Simulation summary

Q: What does r²SCAN give for a (001)-oriented surface of TiTe [Pnma, No. 62] (film 10.0 angstroms in thickness)?
A: The mean NN distance is 2.743 Å, the z$_{max}$ − z$_{min}$ of the slab's atomic positions is 9.619 Å and the minimum interatomic distance is 2.725 Å.

Task: estimate the HSE03+SOC result for a neutral Sn vacancy (4-fold site) in BaSn4Sb2 [R-3m] (28-atom cell) (remark: doubtful).
Answer: D(E) averaged from about 0.4 eV below to about 0.4 eV above E$_{F}$ 0.357 states/eV per atom

Q: What does r2SCAN+rVV10 give for a neutral $\mathrm{V_{O}}$ center (next to 1 H) in H$_{2}$CuFe$_{2}$As$_{2}$O$_{10}$ [P-1, No. 2] (vs. pure elements, 34 atoms/cell) (remark: not the ground state; doubtful: it includes the strain energy of another functional's geometry)?
A: The formation energy E$_{f}$ is 3.73 eV.

Q: What does r²SCAN give for V2RhGa [I4/mmm]?
A: The D(E) averaged from about 0.2 eV below to about 0.2 eV above E$_{F}$ is 0.581 states/eV per atom.

Q: What does HISS give for Hf$_{6}$GaSb$_{2}$ [P-62m, No. 189]?
A: The cell volume per atom is 21.0 Å³/atom.

Q: What does optB88-vdW give for a neutral $\mathrm{Ge_{i}}$ center in Sc$_{4}$InGeC$_{2}$ [P-6m2, No. 187] (32-atom host supercell)?
A: The D(E) averaged from about 0.4 eV below to about 0.4 eV above E$_{F}$ is 0.355 states/eV per atom.

Q: What does HLE16 give for a (11-20)-oriented surface of TlCdSbBr$_{6}$ [P312, No. 149] (film 3.6 angstroms in thickness)?
A: The ionisation energy is 8.21 eV.

Task: estimate the r²SCAN result for BeCd$_{2}$SeTe$_{2}$ [Imm2, No. 44].
Answer: average electron effective mass 0.14 m₀